Computed values

According to r2SCAN, CaLa2Au (P4mm) has a Ca 3d partial density of states at the Fermi level per eV per Ca atom of 0.47, a La 5d partial density of states at the Fermi level per eV per La atom of 1.09, a La 4f partial density of states at the Fermi level per eV per La atom of 0.11 and an Au 5d partial density of states at the Fermi level per eV per Au atom of 0.072.
At the r2SCAN+rVV10 shifted to the HSE06 gap level, C27H29NO6S (P1) shows a RI (long-wavelength limit) of 1.71, a high-frequency dielectric constant ε∞ of 2.92, a refractive index n (λ = 589 nm) of 1.74, a Δn (long-wavelength limit) of 0.095, a birefringence (λ = 589 nm) of 0.109 and an Abbe coefficient of 31.
According to r2SCAN+rVV10, teschemacherite (NH4HCO3) has an E_f of -1.0 eV per atom. In experiments on it, the formation enthalpy is -849.4 kJ/mol (298 K).
According to r2SCAN, Ag5(PO4)F2 (Amm2) has a NN P–O separation of 1.55 Å, a NN Ag–O separation of 2.19 Å and a NN Ag–F separation of 2.33 Å.
At the r2SCAN level, Na3LiHf2Se6 (C2/m) shows a principal EFG component Vzz at the Li site of 0.00 ×10²¹ V/m², a principal EFG component Vzz at the Hf site of -1.16 ×10²¹ V/m², a quadrupole asymmetry parameter for hafnium of 0.30, a magnitude of CQ(Hf) of 94.3 MHz and a highest pure quadrupole resonance frequency of hafnium of 20.0 MHz.
According to r2SCAN, Mn3Pd7Cu2 (Fmmm) has a volume of 14 Å^3/atom.
According to r2SCAN, Cs2RbInCl4 (P2/m) has a bandgap (r2SCAN, SOC not included) of 3.54 eV.
At the r2SCAN level, Sc12Co6Pt (Im-3) shows a number of electrons per f.u. not assigned to any atom of 1.17.
At the r2SCAN level, La2Cu3Ag (Fmmm) shows a CIELAB lightness L* of 80, an a* value of 13, a b* of 13 and a CIELAB chroma C* of 18.
At the r2SCAN level, 151Eu Mössbauer spectroscopy of Fr2EuAgF6 (Fm-3m) shows a Eu IS vs. EuF3 of 1.0 mm/s.
At the r2SCAN level, GdRuO4 (P-1) shows a band gap pressure coefficient of -3.3 meV/GPa, a calculated dE_g/d ln V of 0.53 eV, a calculated rate of change of the minimum vertical gap with the natural logarithm of volume of 0.40 eV, a logarithmic derivative of the magnetic moment with respect to volume of 0.05 and an incompressibility K of 160 GPa.
At the r2SCAN level, Ti5NiPd4 (P4/mmm) (remark: metallic, and in good metals electrons carry most of the heat) shows a B/G ratio of 2.85, a longitudinal acoustic velocity of 5.45 km s⁻¹, a transverse speed of sound of 2.66 km s⁻¹, an average speed of sound of 2.99 km s⁻¹, a Debye temperature (ΘD) of 361 K and a minimum lattice contribution to the thermal conductivity of 0.98 W/mK.
At the r2SCAN level, CrMn6SnN2 (P4/mmm) shows an average Bader charge of Cr of 0.61 e, an average Bader charge of Mn of 0.56 e, an average Bader charge of Sn of -0.67 e and an average Bader charge of N of -1.67 e.
At the HSE06 level, Cu3TaTeSe2S (Cm) shows a calculated Eg of 2.2 eV.
At the r2SCAN level, Mg3Cu2Ga4 (C2/m) shows a σ_abs/V for a small spherical nanoparticle in water at λ = 400–700 nm of 10 μm²/μm³ and a σ_abs/V for a small spherical nanoparticle in water at λ = 700–1350 nm of 4.1 μm²/μm³.
At the r2SCAN level, NbMnSi (P4/nmm) shows a magnetisation μ0M of 0.60 T and a spin polarisation at the Fermi level of 11 %.
According to r2SCAN, Sr2Ir2Sn (C2/c) has a per-atom electron population of the occupied Ir(5d) states of 8.4, a centroid of the occupied Ir 5d PDOS (EF = 0) of -2.30 eV, a per-atom electron population of the occupied Sn(5s) states of 1.6, a centroid of the occupied Sn 5s PDOS (EF = 0) of -7.73 eV, a per-atom electron population of the occupied Sn(5p) states of 3.1 and a centroid of the occupied Sn 5p PDOS (EF = 0) of -2.90 eV.
At the r2SCAN level, Hf2ZrSn (Cmcm) shows a σ_abs/V for a small spherical nanoparticle in water at λ = 400–700 nm of 15 μm²/μm³ and a σ_abs/V for a small spherical nanoparticle in water at λ = 700–1350 nm of 5.2 μm²/μm³.
According to r2SCAN, Ca3Au2 (R-3) (remark: metallic, and in good metals electrons carry most of the heat) has a B/G ratio of 2.59, a longitudinal acoustic velocity of 3.19 km s⁻¹, a transverse speed of sound of 1.61 km s⁻¹, an average speed of sound of 1.81 km s⁻¹, a Debye temperature (ΘD) of 178 K and a minimum lattice contribution to the thermal conductivity of 0.39 W/mK.
At the r2SCAN level, Ti6Si2S (P-62m) shows a reflectance (λ = 450 nm) of 51 %, a reflectance (λ = 550 nm) of 49 %, a reflectance (λ = 633 nm) of 60 % and a reflectance (λ = 650 nm) of 61 %.
According to r2SCAN+rVV10, K4Ta2S11 (P-1) has a per-atom electron population of the occupied K(3p) states of 6.0, an occupied K 3p band centre relative to the VBM of -13.20 eV, a per-atom electron population of the occupied Ta(5d) states of 3.7, a per-atom electron population of the occupied S(3p) states of 4.5 and an occupied S 3p band centre relative to the VBM of -2.71 eV.
At the r2SCAN+U level, Ba3SrCo4O12 (Pm) shows a convex hull distance ΔE_hull of 9 meV per atom and a ρ_calc of 5.91 g/cm3.
At the r2SCAN level, BaAg3F12 (R-3c) shows a site-projected magnetic moment of Ag of 0.06 Bohr magnetons.
According to r2SCAN, Ta5Rh4Ir (P4/mmm) has a Ta 5d partial density of states at the Fermi level per eV per Ta atom of 0.86, a Rh 4d partial density of states at the Fermi level per eV per Rh atom of 0.37 and an Ir 5d partial density of states at the Fermi level per eV per Ir atom of 0.33.